Simulation summary

| Crystal | Space group | Case | Functional | Remark | Result |
|---|---|---|---|---|---|
| tetragonal AgYTe₂ | P-42₁m, tetragonal | yttrium interstitial | HSE06 | further charges may be stable | E(+3/+2) - E_VBM 0.90 eV; E_CBM - E(+3/+2) 0.54 eV; E(+2/+1) - E_VBM 1.30 eV; E_CBM - E(+2/+1) 0.15 eV |
| cubic dysprosium(III) oxide | - | substitutional arsenic impurity at the dysprosium site, 8a site at (0, 0, 0) | HSE06 | 4f levels left out | E(+2/0) - E_VBM 2.42 eV; E_CBM - E(+2/0) 3.07 eV; E(0/−2) - E_VBM 4.38 eV; E_CBM - E(0/−2) 1.10 eV |
| triclinic Ca₄P₆O₁₉ | P-1, triclinic | substitutional sodium impurity at the calcium site, lattice site 2i, frac. coords [0.19, 0.01, 0.63] | r²SCAN with HSE06 band edges | further charges may be stable | E(0/−1) - E_VBM 1.98 eV; E_CBM - E(0/−1) 5.46 eV |
| A-type lanthanum(III) oxide | - | substitutional carbon impurity at the oxygen site | PBE0 | - | E(0/−1) - E_VBM 3.42 eV; E(−1/−2) - E_VBM 4.04 eV |
| orthorhombic SnIn₂O₅ | Cmcm, orthorhombic | hydrogen at an interstitial site | DD-RSH-CAM | - | E(+1/0) - E_VBM 4.22 eV; E_CBM - E(+1/0) 0.03 eV |
| Ba2LaSbO6 | R-3 | Mn on Sb's site | r²SCAN with HSE06 band edges | - | E(0/−1) - E_VBM 1.17 eV; E_CBM - E(0/−1) 4.68 eV; E(−1/−2) - E_VBM 4.09 eV; E_CBM - E(−1/−2) 1.76 eV; E(−2/−3) - E_VBM 4.59 eV; E_CBM - E(−2/−3) 1.26 eV |
| pseudocubic Si₃P₄ | P-43m, cubic | substitutional niobium impurity at the silicon site | r²SCAN with HSE06 band edges | - | E(+1/0) - E_VBM 0.19 eV; E_CBM - E(+1/0) 0.83 eV |
| MgCd2S3 | Imm2 | interstitial H | r²SCAN with HSE06 band edges | - | E(+1/−1) - E_VBM 2.19 eV; E_CBM - E(+1/−1) 0.59 eV |
| ZnGa2O4 | Imma | O vacancy, site 8h at 0 0.01 0.24 | DD-RSH-CAM | further charges may be stable | E(+2/+1) - E_VBM 3.38 eV; E_CBM - E(+2/+1) 1.49 eV; E(+1/0) - E_VBM 3.42 eV; E_CBM - E(+1/0) 1.45 eV |
| orthorhombic Cd₄Te₃S | Pmn2₁, orthorhombic | hydrogen at an interstitial site | r²SCAN+rVV10 with HSE06 band edges | - | E(+1/−1) - E_VBM 1.28 eV; E_CBM - E(+1/−1) 0.36 eV |
| monoclinic Zn₂TeSe | Cm, monoclinic | hydrogen at an interstitial site | DD-RSH-CAM | - | E(+1/−1) - E_VBM 1.39 eV; E_CBM - E(+1/−1) 1.20 eV |
| tetragonal yttrium oxide fluoride | - | yttrium interstitial | r²SCAN with HSE06 band edges | - | E(+3/+2) - E_VBM 3.68 eV; E_CBM - E(+3/+2) 2.96 eV; E(+2/+1) - E_VBM 4.18 eV; E_CBM - E(+2/+1) 2.45 eV; E(+1/0) - E_VBM 5.35 eV; E_CBM - E(+1/0) 1.29 eV |
| ZrCuSiAs-type ZnLaAsO | P4/nmm, tetragonal | vacant lanthanum site | r²SCAN with HSE06 band edges | - | E(0/−1) - E_VBM 0.01 eV; E_CBM - E(0/−1) 1.29 eV; E(−1/−2) - E_VBM 0.06 eV; E_CBM - E(−1/−2) 1.25 eV; E(−2/−3) - E_VBM 0.14 eV; E_CBM - E(−2/−3) 1.17 eV |
| sulvanite copper niobium sulfide | P-43m, cubic | sulfur interstitial | HSE06 | - | E(+1/0) - E_VBM 0.37 eV; E_CBM - E(+1/0) 2.26 eV; E(0/−1) - E_VBM 2.53 eV; E_CBM - E(0/−1) 0.09 eV |
| Ba4SeS3 | Cmmm | F on Se's site | DD-RSH-CAM | further charges may be stable | E(+1/0) - E_VBM 3.68 eV; E_CBM - E(+1/0) 0.04 eV |
| triclinic Ba₃V₂O₁₈P₄ | P-1, triclinic | vacant oxygen site, lattice site 2i, frac. coords [0.47, 0.02, 0.19] | r²SCAN with HSE06 band edges | further charges may be stable | E(+2/+1) - E_VBM 1.70 eV; E_CBM - E(+2/+1) 1.51 eV |
| BaTeS3 | Pnma | S vacancy, site 8d at 0.12 0.51 0.84 | r²SCAN+rVV10 with HSE06 band edges | further charges may be stable | E(+2/+1) - E_VBM 0.79 eV; E_CBM - E(+2/+1) 1.89 eV; E(+1/0) - E_VBM 0.85 eV; E_CBM - E(+1/0) 1.83 eV |
| orthorhombic cesium tetrafluoroantimonate (CsSbF₄) | Pbam, orthorhombic | substitutional oxygen impurity at the fluorine site, Wyckoff position 4h (0.16, 0.1, 0.5) | HSE06 | - | E(+1/−1) - E_VBM 2.12 eV; E_CBM - E(+1/−1) 3.72 eV |
| tetragonal Zn₅TeSe₄ | I-4m2, tetragonal | hydrogen at an interstitial site | DD-RSH-CAM | - | E(+1/−1) - E_VBM 1.63 eV; E_CBM - E(+1/−1) 0.98 eV |
| orthorhombic GaSc₃Te₆ | Cmc2₁, orthorhombic | vacant tellurium site, Wyckoff 8b, (x, y, z) = (0.16, 0.04, 0.3) | HSE06 | further charges may be stable | E(+2/+1) - E_VBM 0.94 eV; E_CBM - E(+2/+1) 0.11 eV; E(+1/0) - E_VBM 1.03 eV; E_CBM - E(+1/0) 0.03 eV |
| 3R-CuYO₂ | - | hydrogen at an interstitial site | DD-RSH-CAM | - | E(+1/0) - E_VBM 2.41 eV; E_CBM - E(+1/0) 2.58 eV; E(0/−1) - E_VBM 2.98 eV; E_CBM - E(0/−1) 2.01 eV |
| wurtz-stannite CdAg₂SiS₄ | - | vacant silicon site | r²SCAN with HSE06 band edges | further charges may be stable | E(+2/+1) - E_VBM 0.62 eV; E_CBM - E(+2/+1) 1.59 eV; E(+1/−1) - E_VBM 0.86 eV; E_CBM - E(+1/−1) 1.35 eV; E(−1/−2) - E_VBM 1.25 eV; E_CBM - E(−1/−2) 0.95 eV |
| bixbyite In2O3 | Ia-3 | Ga on In's site next to N on O's site | r2SCAN | the host may rearrange around Ga_In–N_O(+4) | E(+4/+3) - E_VBM -0.29 eV |
| chalcopyrite zinc tin nitride | - | substitutional antimony impurity at the tin site | HSE06 | - | E(+1/0) - E_VBM 1.17 eV; E_CBM - E(+1/0) 0.00 eV |